Calculated properties

Within RPBE//rev-vdW-DF2, the reaction MoBr4(g) + N2H4(g) → Mo(s) + N2(g) + 4 HBr(g) (remark: this method missed its lab check, putting depositions too far uphill) is found to have a ΔE_elec of reaction of 0.64 eV, a ΔrG at 200 °C, pi = 1 bar for every gas of -1.68 eV, a ΔrG at 300 °C, pi = 1 bar for every gas of -2.05 eV and a ΔrG at 400 °C, pi = 1 bar for every gas of -2.43 eV. the reaction Ru(dmpd)2(g) + 14 HCOOH(g) → Ru(s) + 28 CO(g) + 25 H2(g) (dmpd: 2,4-dimethylpentadienyl) was studied in r2SCAN+rVV10//rev-vdW-DF2 (remark: this method missed its lab check, putting depositions too far uphill), where its ΔE_elec of reaction equals 38.80 eV, its ΔrG at 200 °C, pi = 1 bar for every gas equals 7.27 eV, its ΔrG at 300 °C, pi = 1 bar for every gas equals 2.03 eV and its ΔrG at 400 °C, pi = 1 bar for every gas equals -3.25 eV. Within r2SCAN+rVV10//rev-vdW-DF2, the reaction Rh(hfac)(CO)2(g) + 7/4 O2(g) → Rh(s) + 5/2 CF2O(g) + 1/2 CO2(g) + 4 CO(g) + HF(g) (hfac: hexafluoroacetylacetonate) (remark: this method missed its lab check, putting depositions too far uphill) is found to have a ΔE_elec of reaction of -3.16 eV, a ΔrG at 200 °C, pi = 1 bar for every gas of -7.46 eV, a ΔrG at 300 °C, pi = 1 bar for every gas of -8.28 eV and a ΔrG at 400 °C, pi = 1 bar for every gas of -9.10 eV.